1. zinc-blende InP in F-43m, C on P's site next to Se on P's site, charge 0, Cs symmetry, local vibrational mode: the 2nd highest of 3: DFT (r2SCAN) harmonic vibrational frequency shift on substituting ¹³C for the defect's ¹²C -19.9 cm^-1
2. ZnGaInO4 in P2/m, substitutional lithium impurity at the zinc site next to a substitutional silicon impurity at the gallium site, ordered cations, spin moment of 1 μB in the +1 charge state and 0 μB in the 0 charge state: HISS (remark: from an extrapolated curve; such values missed their lab check) Franck–Condon shift dFC in charge state +1, from the geometry of charge state 0 1.61 eV, Huang–Rhys factor S for relaxation in charge state +1 from the geometry of charge state 0 54
3. amorphous mixed oxide of indium, gallium and zinc in the atomic proportions 5:1:6, O atom (bonded to 1 In and 3 Zn; 3.07 Å from the defect) (the lower in coupling of 2 such) at an O vacancy (charge 0; the missing O was bonded to 4 Zn; nearest metals Zn at 1.5 Å, Zn at 1.6 Å, Zn at 1.7 Å, Zn at 2.9 Å and Zn at 3.2 Å): HSE06 on r2SCAN geometries (remark: such values missed their lab check; a learned potential made the glass) ¹⁷O quadrupole coupling constant (C_Q) -2.55 MHz
4. 6-atom Mg nucleus on a Ru(0001) substrate, lowest-energy geometry found, no chemical reaction with the support: r2SCAN+rVV10 (remark: this method missed its lab check; the program warned about an electronic state) island binding energy per atom with respect to well-separated adatoms (> 0 if bound) -0.12 eV, E_detach (one atom to an isolated adatom) -0.14 eV, energy per atom relative to the bulk metal -0.76 eV, cohesive energy per atom of the adsorbed cluster, including its bonding to the surface, vs. free atoms (positive = bound) 2.58 eV, splitting energy into 4-atom + 2-atom adsorbed clusters -0.16 eV, splitting energy into 3-atom + 3-atom adsorbed clusters -0.18 eV
5. Mo3Si in Pm-3n, substitutional iron impurity at the molybdenum site: PBEsol on r2SCAN geometries (remark: not checked against measurements) heat of solution of iron (references: bulk Fe and bulk Mo) 0.88 eV
6. wurtzite AlN with 12.5% Sr and 12.5% Si on the cation sublattice, zero stress, one Al36Sr6Si6N48 SQS supercell, best unconstrained minimum-energy path found for switching 48 f.u.: HSE06 on r2SCAN+rVV10 geometries computed E_gap (at the transition state) 3.46 eV
7. amorphous In-Ga oxide (In:Ga = 1:1), O atom (bonded to 1 In and 2 Ga; 3.00 Å from the defect) at an O vacancy holding one H (charge +1; as H on metal; the missing O was bonded to 1 In and 2 Ga; nearest metals Ga at 1.6 Å, In at 2.2 Å, Ga at 2.8 Å, In at 3.4 Å and Ga at 3.6 Å): DFT (r2SCAN) (remark: not checked against measurements; a learned potential made the glass; includes a lasting rearrangement of the glass; without the cell's charged background, about 0.2 eV higher per unit of positive charge; with the core hole its sign may differ) initial-state O 1s core-level binding energy shift relative to the O average in the defect-free film -0.03 eV, initial-state oxygen 1s core-electron binding energy minus that of the same atom without the defect 0.05 eV
8. oxidation of Si(OH)3-H at the Si-H bond by aqueous H2O2 in the presence of NH3, microsolvated by 3 additional waters, 1 M etchant with its components preassociated, oxidation via a stepwise route: LC-ωPBE-D3(BJ)/SMD//B3LYP-D4 (remark: this method missed its lab check) G(reactant complex) − G(separated reactants) at 25 °C 13.0 kJ/mol, Gibbs free energy of the first transition state (Si-O bond formation) relative to the separated reactants at 25 °C 56.0 kJ/mol, ΔG(INT) vs. separated reactants (adduct, 25 °C) 34.6 kJ/mol, G(TS2) − G(separated reactants) for H–O bond making, Si–H and O–O bond breaking and H transfer at 25 °C 107.1 kJ/mol, G(product complex) − G(separated reactants) at 25 °C -422.7 kJ/mol